Task: estimate the r2SCAN meta-GGA result for SrSn2Te3 (Pmc2_1, orthorhombic).
Answer: a 4.354 angstrom, b lattice parameter 11.89 angstrom and c 7.979 angstrom

Task: estimate the HSE06 hybrid DFT result for a neutral Cd vacancy defect (VCd) (site 2 of 2) in Cd2HgS3 (P6_3mc, hexagonal) (36-atom supercell) (remark: doubtful).
Answer: total magnetic moment per cell 0.500 μ_B and largest on-site spin moment 0.057 μ_B